aluminium selenite (Al2(SeO3)3) (P63/m) by DFT (r2SCAN) -> atomic volume 13.2 Å^3/atom